compound	case	functional	remark	result
H2O* → OH* + H* on Cp-precovered Ir(211) (1.6 Cp/nm²)	1.82 nm² surface supercell	harmonic transition-state theory on rev-vdW-DF2	this method missed its lab check on clean surfaces' barriers; any barrier to entering the layer is left out	log10 of the reactive uptake coefficient at 300 °C, excluding site blocking by the layer -1.1
Ti(C6H6)2* → Ti(C6H6)* + C6H6* on C54-TiSi2(111) (Si-terminated) with 13.2 H/nm² preadsorbed	1.82 nm² surface supercell	RPBE//rev-vdW-DF2	the layer has a lower arrangement that the search missed; the surface itself rearranges; counts from the reactant's rearranged layer; the search may have missed a lower arrangement of the layer; may include a further rebuilding of the surface; DFT didn't follow the whole path; the saddle is mainly another motion than the bond's breaking; it binds differently on the clean surface; the clean surface's value is doubtful	TS energy shift, covered minus clean surface, gas-referenced 0.64 eV
amorphous In-Ga-Zn-O (In:Ga:Zn = 2:1:1)	Ga atom (bonded to 4 O; 2.68 Å from the defect) at interstitial H (charge +1; as a hydroxyl; nearest metals Zn at 2.5 Å, In at 2.5 Å, Ga at 2.7 Å, In at 2.7 Å and In at 2.9 Å)	HSE06 on r2SCAN geometries	such values missed their lab check; a learned potential made the glass; includes a lasting rearrangement of the glass	nuclear quadrupole coupling constant C_Q of ⁷¹Ga 17.5 MHz
2H-tungsten diselenide	hydrogen interstitial defect complexed with substitutional oxygen on the selenium site, 2H polytype, at the measured lattice, charge +1, C3v symmetry, local vibrational mode: the 3rd highest of 4	r2SCAN meta-GGA	-	proportion of the vibrational mode's kinetic energy localised on the oxygen of the defect 0.88; proportion of the vibrational mode's kinetic energy localised on the hydrogen of the defect 0.06; inclination to the c axis of the motion of the oxygen atom in the defect 0 degrees
borophosphosilicate glass with three B and two P to 14 Si (modelled as Si28B6P4O75)	reaction P-O + CH3OH → P-OCH3 + H-O of one molecule with one P-O bond, at one 1.58 Å bond picked for a low transition state, with the attacked P bonded to 4 O, and the leaving O to 1 P and 1 Si at an angle of 137° to the bond, with the molecule beside it, before it reacts	r2SCAN+rVV10	the glass is a bond-switching model	partial charge of the attacked phosphorus from Bader analysis 3.77 e; partial charge (Bader) on the leaving O -1.59 e; Bader charge on the O atom of the molecule -1.22 e; partial charge (Bader) on the transferred H 0.65 e
rutile GeO2:Zr (P42/mnm) with Zr_Ge on 6.25% of Ge sites, 2.2×10²¹ cm⁻³	periodic charge-neutral doping, pristine r2SCAN lattice constants, SOC not included	LAK on r2SCAN geometries	not checked against measurements	electron–dopant coupling strength (RMS matrix element × cell volume, Δk = 0.90 Å⁻¹, 1.89 eV from the CB edge) 14 eV Å³
reaction Zr(MeCp)* + H* → Zr* + MeCpH* on Al-terminated D023-ZrAl3(110)	MeCpH: 1-methylcyclopentadiene	harmonic transition-state theory on rev-vdW-DF2	this method missed its lab check on barriers; the path's real top is probably higher; only an estimate, as no saddle converged	log10 kb (s⁻¹ per site, unit coverages) at 300 °C 7.7
gas-phase protonolysis SiH3N(CH3)2 + CH3CH2OH → SiH2(N(CH3)2)(OCH2CH3) + H2	-	r2SCAN-D4//ωB97X-D3(BJ)	-	enthalpy change from reactants to products at 298 K -108.9 kJ mol⁻¹
cubic diamond (carbon)	hydrogen interstitial defect complexed with a substitutional tin impurity, most stable geometry for each charge state	HSE06 hybrid DFT	-	relaxation volume in charge state +1 with the Fermi level at the valence band maximum 18.6 Å³; relaxation volume for q = +1, EF at the CBM 19.5 Å³; rate of change of the formation energy with equibiaxial tensile strain in (001), charge +1, Fermi level at the top of the valence band -962 meV/%; rate of change of the formation energy with uniaxial-stress tensile strain along [110], q = +1, Fermi energy at the valence band edge, lowest value over orientations -533 meV/%; strain coefficient of the formation energy (tension positive) for uniaxial loading along [110] with free lateral relaxation, most positive over orientations, charge +1, Fermi level at EV -419 meV/%
c-silicon	gallium–vacancy pair, most stable geometry for each charge state	DD-r2SCAN	-	relaxation volume in charge state +1 with the Fermi level at the valence band maximum -3.5 Å³; relaxation volume for q = +1, EF at the CBM -6.3 Å³; rate of change of the formation energy with equibiaxial tensile strain in (001), charge +1, Fermi level at the top of the valence band 28 meV/%; rate of change of the formation energy with uniaxial-stress tensile strain along [110], q = +1, Fermi energy at the valence band edge, lowest value over orientations 8 meV/%; strain coefficient of the formation energy (tension positive) for uniaxial loading along [110] with free lateral relaxation, most positive over orientations, charge +1, Fermi level at EV 18 meV/%
hydroxylated α-Al2O3(0001) with a bridging OH density of 15.3 nm⁻²	band of the Si-O stretch of O bonded to two Al and Si (mixed with the bend of OH bonded to two Al; skeletal bend at Si bonded to three C and O; one mode per cell) at the reacting site before the step O-SiMe3* + Al2Me6 → O-Al2Me5* + SiMe4 (earlier: SiMe3(NMe2) binds at O-H and loses NMe2 as HNMe2), 1.4 nm² supercell	DFT (PBEsol)	not checked against measurements; rough, from few k-points	sum of the two in-plane components of the infrared intensity per cell 67 km/mol
the reaction H2O2* → 2 OH* on Mo(110) precovered with 1.7 C6H6 per nm²	1.75 nm² cell	r2SCAN+rVV10//rev-vdW-DF2	the same calculation in rev-vdW-DF2 missed its lab check on clean surfaces' barriers; no saddle, as the path falls straight to the products; a reactant or product has no intact minimum	proposed-path E_max relative to infinitely separated product adsorbates 5.46 eV; barrier along the proposed path, relative to the gas-phase reactant -1.02 eV
a-In2O3	O atom (bonded to 4 In; 2.51 Å from the defect) at interstitial H (charge -1; as H on metal; nearest metals In at 1.9 Å, In at 2.0 Å, In at 2.8 Å, In at 3.3 Å and In at 3.6 Å)	LAK on r2SCAN geometries	such values missed their lab check; a learned potential made the glass; usually not the lowest form at this charge	C_Q(¹⁷O) 2.77 MHz
amorphous In-Ga oxide (In:Ga = 1:2)	O atom (bonded to 1 In and 2 Ga at 1.86 to 2.17 Å), defect-free, quenched sample 7	r2SCAN meta-GGA	such values missed their lab check; a learned potential made the glass	C_Q(¹⁷O) 4.49 MHz; EFG tensor asymmetry 0.86
wurtzite gallium(III) nitride	substitutional palladium on the gallium site, charge 0, spin 3/2, about C3v symmetry, nucleus: N with 4 Ga at 1.94 to 1.95 Å, 4.92 Å from the atom with the most spin, mean of 3 alike	HSE06 hybrid DFT	-	a_iso(¹⁴N) 0.91 MHz; dipolar hyperfine coupling T of ¹⁴N (A∥ = A_iso + 2T) 0.28 MHz; e²Qq/h (¹⁴N) 0.07 MHz; spin density integrated over the atom's Voronoi cell 0.013 electrons; s-orbital spin population in the atom's PAW sphere 0.001 electrons; site-projected net spin of p character (PAW sphere) 0.009 electrons
decomposition of surface-bound CHCCHCCHO to surface-bound CHCCHCCH and oxygen adatom on Rh(100)	-	harmonic transition-state theory on RPBE//rev-vdW-DF2	-	200 °C forward rate constant, log10(k/s⁻¹) 1.7; 300 °C forward rate constant, log10(k/s⁻¹) 3.7; 400 °C forward rate constant, log10(k/s⁻¹) 5.1; log10 kb (s⁻¹ per site, unit coverages) at 300 °C 4.8